DFT results

single layer Si2SeTe of SnS type (upper: Si and Se, lower: Si and Te), optimized from a polar starting geometry; r²SCAN+rVV10 (remark: not checked against measurements; another form is lower than the polar one); shortest Si–Se interatomic distance for Si with 5 neighbours: 2.41 angstrom; max d(Si-Se) for CN(Si) = 5: 3.43 angstrom; shortest Si–Te interatomic distance for Si with 5 neighbours: 2.67 angstrom; max d(Si-Te) for CN(Si) = 5: 3.26 angstrom